Calculated properties

Q: What does r²SCAN give for Ni₂FeTe (space group Amm2, orthorhombic)?
A: The formation energy is -0.08 eV per atom.

Task: estimate the r²SCAN result for Re₄CN (space group P6̄m2, hexagonal).
Answer: formation energy -0.07 eV per atom

Task: estimate the r2SCAN+rVV10 result for OsMg₁₉S₂₀ (space group R3̄m, rhombohedral).
Answer: net magnetic moment 0.00 μB per atom

Q: What does HSE give for AlBiI₄Br₂ (space group P1̄, triclinic)?
A: The calculated band gap is 3.24 eV.